Compound & Case & Method & Remark & Molecular adsorption energy (negative if bound) [eV] \\
\hline
amorphous SiO$_{2}$ with 4.1 OH per 100 Å² of surface & tetrakis(dimethylamido)hafnium adsorbed on a full inhibitor layer of 2,2,6,6-tetramethyl-3,5-heptanedione (enol) (bound by Hthd + OH* → C11H19O2* + H2O; 1.4 per nm²), less one molecule per cell,, surface cell area 1.45 nm² & optB88-vdW//r²SCAN+rVV10 & not checked against measurements; one patch of a glass that a learned potential made; the slab has a lower form & -1.43 \\